hafnium orthosilicate (space group I4_1/amd), (310) facet | DFT (r2SCAN) | surface energy σ: 1.40 J/m^2
LiLa3TiO7 (space group P2_1), (001) facet | DFT (r2SCAN) | surface energy σ: 0.98 J/m^2
Mn4CoAu (space group P4_2/mmc), (210) facet | DFT (r2SCAN) | surface energy σ: 1.67 J/m^2
CsMoO3F (space group P4bm), (001) facet | r2SCAN+rVV10 (remark: may be polar) | surface energy σ: 1.21 J/m^2
TlNiO3 (space group Pnma), (001) surface | DFT (r2SCAN) | surface energy σ: 1.15 J/m^2
Cs2InSbCl6 (space group Fm-3m), (210) facet | DFT (r2SCAN) (remark: perhaps lowered by a distortion) | surface energy σ: 0.12 J/m^2
SrCuN (space group P42/mmc), (001) surface | DFT (r2SCAN) | surface energy σ: 1.15 J/m^2
Sr2La2Mn3AlSi4B12 (space group C2), (310) facet | DFT (r2SCAN) | surface energy σ: 1.41 J/m^2